First-principles data

Formula  Space group  Case  Theory  Result
LaW2Si2C  P4/mmm, No. 123  Al incorporated on the Si sublattice (Al_Si), 1/8 substitution  DFT-LDA  density of states within about 0.4 eV of the Fermi level 0.469 states/eV per atom
hexagonal zirconium monoxide  -  In incorporated on the Zr sublattice (In_Zr) (6-fold site), 1/18 substitution  SOGGA  density of states within about 0.4 eV of the Fermi level 0.167 states/eV per atom
PdSn  P6_3/mmc, No. 194  (10-10) surface, film 3.5 angstroms in thickness  HSE06 hybrid DFT  density of states within about 0.2 eV of the Fermi level 0.501 states/eV per atom
Hf2AlN MAX phase  P63/mmc  neutral N interstitial, 32-atom cell  HSE06 hybrid DFT  density of states within about 0.4 eV of the Fermi level 0.287 states/eV per atom
Ba2IrCuO6  I4/m, No. 87  -  DFT (PBEsol)  volume 13.1 Å³ per atom
Ti2GeO6  P4_2/mnm, No. 136  Hf incorporated on the Ti sublattice (Hf_Ti), 1/8 substitution  HSE06 hybrid DFT  substitution energy -0.82 eV
SrAu2ZnGa  I-4m2, No. 119  -  PET-OMat-S (machine-learned potential)  elastic constant C44 18.06 GPa; Poisson's ratio (Hill average) 0.409; longitudinal speed of sound in a polycrystal 2.900 km/s; transverse speed of sound in a polycrystal 1.137 km/s; elastic Debye temperature 136.4 K
Sc3Cu  Immm  (010) surface, 9.5 Å film  r2SCAN+D3(BJ)  surface energy 1.41 J/m²
ScPdAu4  -  (010) surface slab, slab thickness of about 9 Å, indexed in the ordered cell, Au atoms nearest the surface replaced with Ag  r2SCAN meta-GGA  work function 4.31 eV
Ge2Si  C2, No. 5  (001) surface, hydrogen-terminated film, 12.1 Å thick  HISS  theoretical smallest direct gap 2.359 eV
ThCu2P2  P-3m1  (11-20) surface, 4.0 Å film  HSE12s  ionization energy 3.70 eV
V2CuAl  P4/mmm  neutral Al-on-Cu antisite, 32-atom cell  DFT (PBEsol)  density of states within about 0.4 eV of the Fermi level 0.758 states/eV per atom
YRhSb  F-43m, No. 216  (110) surface, film 9.1 angstroms in thickness  AM05  work function 3.09 eV
Ta5Mn4Fe  P4/mmm, No. 123  -  r2SCAN meta-GGA  volume 14.1 Å³ per atom
ZrRhAs  P31m  -  r2SCAN meta-GGA  lattice constant a 6.680 Å; lattice constant c 3.864 Å
Hf2TiS4Se2  -  two-dimensional crystal  DFT (PBEsol)  electron affinity 5.50 eV